Formula  Theory  Remark  Result
Fm-3m YB12(110) on R-3 ZnPdF6(01-12)  r²SCAN+rVV10 with HSE06 band edges  this method failed a lab check: a barrier's change between two metals on one substrate  Schottky barrier to the conduction band 0.75 eV; Schottky barrier to the valence band 3.16 eV
Pt(001)/Sb2O3(100)  r²SCAN+rVV10 with HSE06 band edges  -  Schottky barrier to the conduction band 1.81 eV
MoS2 monolayer in contact with Zn(10-10)  r²SCAN+rVV10 with HSE06 band edges  this method failed a lab check: a barrier's change between two contacts, against spectra  Schottky barrier to the conduction band 0.495 eV; Schottky barrier to the valence band 1.583 eV
Fd-3m ZrW2(110) on F-43m CdSe(110)  r²SCAN+rVV10 with HSE06 band edges  this method failed a lab check: a barrier's change between two metals on one substrate  Schottky barrier to the conduction band -0.34 eV; Schottky barrier to the valence band 1.73 eV
tetragonal Zr3Si(110)/rhombohedral LaAlO3(10-14) stack  r²SCAN+rVV10 with HSE06 band edges  this method failed a lab check: a barrier's change between two metals on one substrate  Schottky barrier to the conduction band 0.98 eV; Schottky barrier to the valence band 4.27 eV
HfRh3 on Si(111)  r²SCAN with HSE06 band edges  this method failed its lab check  Schottky barrier to the conduction band 0.60 eV; Schottky barrier to the valence band 0.52 eV
TiIr on 6H-SiC(0001)  r²SCAN with HSE06 band edges  this method failed its lab check  Schottky barrier to the conduction band 1.07 eV; Schottky barrier to the valence band 1.84 eV
Mg0.6Hf0.4O1.4–InP interface  r²SCAN with hybrid band edges, after melting in r²SCAN  this method failed its lab check  conduction band offset (insulator relative to the semiconductor) 2.491 eV; valence band offset (barrier for holes) 2.392 eV
cubic LaMg(100)/hexagonal BeO(10-10) stack  r²SCAN+rVV10 with HSE06 band edges  this method failed a lab check: a barrier's change between two metals on one substrate  Schottky barrier to the conduction band 3.77 eV; Schottky barrier to the valence band 5.83 eV
MoN on Cd2SeTe(110)  r²SCAN with HSE06 band edges  this method failed a lab check: a barrier's change between two contacts on one III–V crystal; this method failed a lab check: a barrier's change between two nitrides or other such compounds on Si or Ge  Schottky barrier to the conduction band 0.08 eV; Schottky barrier to the valence band 1.01 eV
cubic Fe(111)/hexagonal GaS(0001) stack  r²SCAN+rVV10 with HSE06 band edges  this method failed a lab check: a barrier's change between two metals on one substrate  Schottky barrier to the conduction band 0.51 eV; Schottky barrier to the valence band 1.77 eV
Pm-3m SrHg(111) on Pmc21 AlInN2(010) [wurtzite (10-10)]  r²SCAN+rVV10 with HSE06 band edges  this method failed a lab check: a barrier's change between two metals on one substrate  Schottky barrier to the conduction band 0.86 eV; Schottky barrier to the valence band 1.65 eV